Calculated properties

With PET-OMat-S (machine-learned potential), we obtain for PdRuGd (space group Imma) a bulk modulus K of 144 GPa. With PET-OMat-S (machine-learned potential), we obtain for Sn<sub>2</sub>NiAuCu (space group P3m1) a stiffness matrix element C44 of 23.56 GPa, a maximum phonon frequency at Γ (simulation cell) of 194.1 cm-1, a ν<sub>H</sub> of 0.413, an isotropic aggregate V<sub>P</sub> of 3.432 km s⁻¹, a transverse elastic wave velocity in the polycrystal of 1.320 km s⁻¹ and a Debye temperature from elastic constants of 169.8 K. With SevenNet-0 (machine-learned potential), we obtain for Sc<sub>6</sub>SiGeS<sub>4</sub> (space group Pmmm) (1 + 1 superlattice) a formation energy of -1.6 eV/atom. With HSE06 hybrid DFT, we obtain for In<sub>2</sub>BrCl (space group Pmmm) (3 + 3 superlattice) a formation energy of -0.8 eV/atom.